Computed values

thermal ALD of iridium on the Ir(111) surface by sequential exposure to dicarbonyl(cyclopentadienyl)iridium(I) and N2O (doses: 10 Pa for 2 s then 100 Pa for 10 s, with 5 s purges) was studied in a mean-field microkinetic model on rev-vdW-DF2 (worse than guessing on published processes) (remark: this model missed its lab check; the precursor already loosens a ligand as it lands; the model has no sink for the precursor's carbon, so any that stays limits growth; self-limited growth; the outcome rests on a by-product's vapour pressure, which is very unsure), where its net Ir growth per cycle (400 °C) equals 1.7 atoms/nm². thermal ALD of IrSi on Si-terminated IrSi(011) (axes b < a < c) from Ir(EtCp)(cod), then SiH2I2 (doses: 10 Pa for 2 s then 100 Pa for 10 s, with 5 s purges, cod: 1,5-cyclooctadiene) was studied in a mean-field microkinetic model on r2SCAN+rVV10//rev-vdW-DF2 (worse than guessing on published processes) (remark: this model missed its lab check; growth from the precursor alone may be false; the model has no sink for the precursor's carbon, so any that stays limits growth; some by-products' volatility is assumed; no growth of IrSi, with solid SiC favoured; that may be false, as this functional puts deposition too far uphill; not yet steady), where its net Ir growth per cycle (100 °C) equals 0.00 atoms/nm² and its net Si growth per cycle (100 °C) equals 0.00 atoms/nm².